Calculated properties

When a vertical heterostructure of one MoSe₂ monolayer on one polar α-In₂Se₃-type Ga₂Se₃ monolayer (2×2 on √3×√3 cells, rotated by 30°, the polar layer strained to fit) is calculated with r2SCAN+rVV10 (remark: not checked against measurements), the biaxial strain of the α-In2Se3-type Ga2Se3 layer is 0.97 %, the magnitude of the electrostatic potential step across a lone α-In2Se3-type Ga2Se3 layer on this lattice is 1.255 V and the ε_biax(MoSe₂ layer) is 0.00 %.